Simulation summary

## bare α-Al2O3(1-102), ordered monolayer of the phosphonic acid C6H7O3P (R-PO(OH)2 → RPO3H* + H*, R = phenyl, H* on a surface anion)
r2SCAN+rVV10 on rev-vdW-DF2 geometries results
remark: this kind of calculation missed its lab check; at one density or more, protons moved, so the layer isn't quite the equation's product
packing density with the lowest energy per molecule (out of 2.74 and 4.11): 4.11 molecules/nm²

## Au adatom on Pd(100)
PBEsol results
distance to the nearest Pd atom (at its lowest site): 2.66 Å
height above the clean surface's outermost atom (at its lowest site): 1.76 Å
Bader charge (at its lowest site): -0.14 e
magnitude of its Hirshfeld spin moment (at its lowest site): 0.00 μB

## SiH3 on Cl-precovered Ru(0001) (6.9 Cl/nm²), lateral cell area: 1.02 nm²
rev-vdW-DF2 results
remark: this method missed its lab check on clean surfaces
formation energy (against SiH4(g) and H2(g)): -1.06 eV
change in adsorption energy from the clean surface (positive if weaker): 1.54 eV

## wurtzite AlN [P63mc], Ca on Al's site next to Ca on Al's site, in its lowest form at each charge
HSE06 results
remark: not checked against measurements
relaxation volume (charge -1, Fermi level at the valence band top): 24.8 Å³
relaxation volume (charge -1, Fermi level at the conduction band bottom): 17.8 Å³
slope of the formation energy with tensile biaxial strain in the (001) plane (charge -1, Fermi level at the valence band top): -712 meV/%
slope of the formation energy with tensile strain under uniaxial stress along [100] (charge -1, Fermi level at the valence band top, minimum over orientations): -261 meV/%
slope of the formation energy with tensile strain under uniaxial stress along [100] (charge -1, Fermi level at the valence band top, maximum over orientations): -249 meV/%

## a-Ga2O3, O atom (neighbours Ga at 1.90 Å (which has 5 O), Ga at 1.90 Å (5 O), Ga at 1.95 Å (6 O)), no defects, quench #8, broadening = 1 eV, energy calibrated to expt. ZnO peak
r2SCAN with a full core hole results
remark: such values missed their lab check; a learned potential made the glass
onset of the O K-edge absorption (where the cross-section reaches 0.25 Mb): 532.36 eV
centroid of the O K-edge absorption (over 528 to 548 eV): 539.24 eV
peak energy of the O K-edge absorption (1st of 4 peaks): 533.9 eV
peak energy of the O K-edge absorption (2nd of 4 peaks): 536.9 eV
peak energy of the O K-edge absorption (3rd of 4 peaks): 540.8 eV
peak energy of the O K-edge absorption (4th of 4 peaks): 544.8 eV

## m-zirconium oxide, silicon dopant on a zirconium site (Si_Zr), neutral charge state, relaxed off-site Si configuration
PBEsol results
on-site force constant of Si (softest direction): 22.8 eV/Å²
on-site force constant of Si (intermediate direction): 33.6 eV/Å²
on-site force constant of Si (stiffest direction): 36.1 eV/Å²

## one Cd atom on free-standing pristine monolayer GaS, where it lands
r2SCAN+rVV10 results
Bader charge of Cd: 0.04 e
Hirshfeld moment of Cd: 0.00 μB
net spin moment: 0.0 μB
shortest Cd-S distance: 3.74 Å

## WC [P-6m2], S migration by the interstitial mechanism, at rest S takes a site of C and pushes that atom out
PBEsol on rescaled r2SCAN geometries results
remark: not checked against measurements; the small cell strains the saddle, raising its energy; a lower path may have been missed
migration barrier for diffusion in three dimensions (without zero-point energy): 5.02 eV
migration barrier for diffusion in three dimensions (with zero-point energy from r2SCAN): 5.02 eV

## H_i in the subsurface of the TiN(100) face, energetically most favourable site 2.15–4.3 Å into the slab, at 1.4 H atoms per square nanometre
r2SCAN+rVV10 on rescaled rev-vdW-DF2 geometries results
remark: the same calculation in rev-vdW-DF2 missed its lab check on pure metals; reference state: run without spin, though it may be magnetic
energy relative to H on the surface: 2.25 eV

## interfacial Ge dangling bond (Si₂Ge back-bonds) at SiO2 on unstrained Si0.5Ge0.5(001), 1.4 Å into the Si0.5Ge0.5 from interface 1, total charge 0, reaction: Ge-Cl + H2O → Ge-OH + HCl
r2SCAN results
remark: one path at one site in one model; an end point may not be fully relaxed; more than one step, with one saddle converged; not checked against measurements
forward barrier: 0.85 eV

## amorphous oxide of In and Ga in the atomic ratio 3:1, O atom (bonded to 4 In; 2.82 Å from the defect) at an O vacancy holding two H (charge +2; as one H on metal and a hydroxyl; the missing O was bonded to 4 In; nearest metals In at 2.2 Å, In at 2.2 Å, In at 2.2 Å, In at 2.7 Å and In at 3.8 Å)
r2SCAN results
remark: not checked against measurements; a learned potential made the glass; without the cell's charged background, about 0.2 eV higher per unit of positive charge; with the core hole its sign may differ
initial-state O 1s binding-energy shift (relative to its element's mean in the defect-free film): 0.46 eV
initial-state O 1s binding-energy shift (relative to the same atom without the defect): 0.33 eV

## surface step MoF5* + SiI3* → MoF4* + SiFI3* at MoSi2(110) in its tetragonal phase with mixed Mo/Si termination
harmonic transition-state theory on r2SCAN+rVV10//rev-vdW-DF2 results
remark: the same calculation in rev-vdW-DF2 missed its lab check on barriers; only an estimate, as no saddle converged; further bonds break past the saddle
log10 of the forward rate constant in s⁻¹ (200 °C, per site at unit coverages): 5.0
log10 of the forward rate constant in s⁻¹ (300 °C, per site at unit coverages): 6.5
log10 of the forward rate constant in s⁻¹ (400 °C, per site at unit coverages): 7.5
log10 of the backward rate constant in s⁻¹ (300 °C, per site at unit coverages): -1.8

## gaseous IrCl4, name: iridium tetrachloride
G0W0@ωB97X-D3(BJ)//ωB97X-D3(BJ) results
remark: not checked against measurements
binding energy of occupied level 19 (counted from the highest, with levels of like energy grouped): 16.2 eV
binding energy of occupied level 20 (counted from the highest, with levels of like energy grouped): 25.2 eV
binding energy of occupied level 21 (counted from the highest, with levels of like energy grouped): 25.6 eV
binding energy of occupied level 22 (counted from the highest, with levels of like energy grouped): 26.1 eV

## polar orthorhombic (Pca21) Hf0.5Zr0.5O2 with Y on 6.25% of the cation sites and Ta on 6.25% of the cation sites, (001) film at +2% biaxial strain, one quasi-random Hf14Zr14Y2Ta2O64 cell, uniform polarization reversal with oxygen crossing the cation planes, through Pbcm
LDA results
remark: not checked against measurements
switching barrier: 141.9 meV per formula unit
energy of the reversed state relative to the start, with the dopants left in place: 0.0 meV per formula unit
spontaneous polarization (half the charge switched along c): 68.4 μC/cm²

## the aqueous cleavage of the Si-Si bond of Si(OH)-Si at a corner of a ten-atom cage cut from silicon and capped with H, as on a (111) face (a cluster model of silicon) by F⁻ with NH4⁺, 3 further explicit waters, etchant at 1 mol/L, its parts already together, associative path
ωB97M-V/SMD//B3LYP-D4 results
remark: this method missed its lab check; no saddle was found, so a constrained structure stands in for it
electronic energy of the second transition state relative to the separated reactants (Si-Si breaks): -5.3 kJ/mol

## amorphous SiO2 containing 1.4 free OH per nm², reaction Si* + SnCl4(g) → [1 Sn in Si's place]* + SiCl4(g) at a top Si atom (originally bonded to 4 O), A = 1.45 nm² per surface cell
rev-vdW-DF2//r2SCAN+rVV10 results
remark: not checked against measurements; another Si also takes a fifth neighbour, which the equation doesn't show; one patch of a glass that a learned potential made; the site is in a strained three-membered ring; the surface is metastable, as it has a lower form
reaction energy of the conversion: 2.27 eV